* tetragonal Ta₄FeP (No. 97): DFT (r2SCAN) theoretical density 14.39 g cm⁻³, E_coh per atom 7.15 eV/atom, N(E_F) 0.367 per eV per atom [lab value: Ta4FeP (Nb4CoSi type, P4/mcc): density 14.45 g/cm³ (X-ray density, X-ray diffraction)]
* Sr2ThO4 (I4/mmm): r2SCAN+rVV10 theoretical density 5.94 g cm⁻³, formation energy ΔE_cp relative to the most competing phases 293 meV atom⁻¹, E_coh per atom 6.37 eV/atom
* trigonal cadmium metaarsenate (No. 162): DFT (r2SCAN) theoretical density 5.97 g cm⁻³, formation energy ΔE_cp relative to the most competing phases -65 meV atom⁻¹, E_coh per atom 4.06 eV/atom
* hexagonal HfReC₂ (No. 194): DFT (PBE) theoretical density 14.46 g cm⁻³, formation energy ΔE_cp relative to the most competing phases 303 meV atom⁻¹, E_coh per atom 7.65 eV/atom, N(E_F) 0.78 per eV per atom
* rhombohedral LaSiTe₃ (No. 148): r2SCAN+rVV10 theoretical density 5.08 g cm⁻³, formation energy ΔE_cp relative to the most competing phases 92 meV atom⁻¹, E_coh per atom 4.23 eV/atom
* monoclinic NaCoSi₂O₆ (No. 15): DFT (r2SCAN) theoretical density 3.91 g cm⁻³, formation energy ΔE_cp relative to the most competing phases 37 meV atom⁻¹, E_coh per atom 5.65 eV/atom
* tetragonal RbPbSb (No. 115): r2SCAN+rVV10 theoretical density 5.96 g cm⁻³, formation energy ΔE_cp relative to the most competing phases 34 meV atom⁻¹, E_coh per atom 2.63 eV/atom
* monoclinic Cr₂VO₅ (No. 15): DFT (r2SCAN) theoretical density 4.92 g cm⁻³, formation energy ΔE_cp relative to the most competing phases 34 meV atom⁻¹, E_coh per atom 5.70 eV/atom
* rhombohedral Mo₃S₄ (No. 148): r2SCAN+rVV10 theoretical density 5.20 g cm⁻³, formation energy ΔE_cp relative to the most competing phases 65 meV atom⁻¹, E_coh per atom 5.11 eV/atom, N(E_F) 0.55 per eV per atom [lab value: density 5.2 g/cm³ (X-ray density from lattice parameters)]
* monoclinic NaLu₃O₅ (No. 8): r2SCAN+rVV10 theoretical density 8.47 g cm⁻³, E_coh per atom 6.68 eV/atom
* orthorhombic CrPSe₂S (No. 43): DFT (PBE) theoretical density 4.07 g cm⁻³, formation energy ΔE_cp relative to the most competing phases 44 meV atom⁻¹, E_coh per atom 3.52 eV/atom
* orthorhombic Ba₂CdSb₂ (No. 36): DFT (PBE) theoretical density 5.39 g cm⁻³, formation energy ΔE_cp relative to the most competing phases -26 meV atom⁻¹, E_coh per atom 2.88 eV/atom